At the r²SCAN level, the Nb₂Cu(101) surface (I4/mcm, No. 140) (film thickness 3.8 Å) shows a specific surface energy of 2.23 J m-2.
At the PBEsol level, Sr2Ca2Pt2Pd (R3m) shows a compression modulus of 51 GPa.